Q: What does DD-r2SCAN give for the Li–Li complex (Li$_{Al}$–Li$_{Al}$) in 2H-aluminum nitride (lowest-energy configuration for each charge state) (remark: the spin is unsure; the pair may not be bound; its two charges lie on unlike sites or axes; not checked against measurements)?
A: The double acceptor level (-1/-2) above E$_{v}$ is 1.77 eV, the pressure dependence of the (-1/-2) level above E$_{V}$, d(E$_{T}$ − E$_{V}$)/dP is -7 meV/GPa and the ∂(E$_{CBM}$ − ε(-1/-2))/∂P is 51 meV/GPa.

Task: estimate the r2SCAN result for interstitial C next to interstitial F in 4H-SiC [P63mc] (in its lowest form at each charge) (remark: the spin is unsure; not checked against measurements).
Answer: double acceptor level (-1/-2) above E$_{v}$ 2.14 eV, pressure dependence of the (-1/-2) level above E$_{V}$, d(E$_{T}$ − E$_{V}$)/dP 4 meV/GPa and ∂(E$_{CBM}$ − ε(-1/-2))/∂P -1 meV/GPa

Q: What does HSE06 on r2SCAN geometries give for one excess Nb atom in hydrogenated a-SiN at 20 at.% H (mean over the most stable site of each cell) (remark: not checked against measurements; the glass is a bond-switching model)?
A: The double donor level (+2/+1) above E$_{v}$ is 1.58 eV and the donor level (+1/0) above E$_{v}$ is 2.59 eV.

Q: What does HISS give for Zr on Si's site next to interstitial O in alpha-quartz SiO2 [P3221] (net spin 1 μB at charge -1 and 0 μB at charge -2, in a metastable form at charge -1) (remark: this method missed its lab check)?
A: The double acceptor level (-1/-2) above E$_{v}$ is 4.81 eV and the double acceptor level (-1/-2) below E$_{c}$ is 4.17 eV.

Q: What does HSE06 give for the Hf–Mg complex (Hf$_{Al}$–Mg$_{Al}$) in θ-aluminum oxide [C2/m, no. 12] (lowest-energy configuration for each charge state) (remark: its two charges lie on unlike sites or axes; not checked against measurements)?
A: The acceptor level (0/-1) above E$_{v}$ is 6.16 eV, the pressure dependence of the (0/-1) level above E$_{V}$, d(E$_{T}$ − E$_{V}$)/dP is 8 meV/GPa and the ∂(E$_{CBM}$ − ε(0/-1))/∂P is 38 meV/GPa.

Task: estimate the dielectric-dependent range-separated hybrid r2SCAN result for P_S in free-standing monolayer 2H-MoS$_{2}$ under 4% biaxial tensile strain (remark: such values missed their lab check).
Answer: acceptor level (0/-1) above E$_{v}$ 0.83 eV, acceptor level (0/-1) below E$_{c}$ 0.92 eV and ε(0/-1) vs. vacuum -5.53 eV

Q: What does r2SCAN give for a La-on-Hf substitution in ferroelectric orthorhombic hafnia (total spin moment of 1 μB in the 0 charge state and 0 μB in the -1 charge state) (remark: the same atoms are lower as another defect; this method missed its lab check)?
A: The acceptor level (0/-1) above E$_{v}$ is 0.16 eV and the acceptor level (0/-1) below E$_{c}$ is 4.78 eV.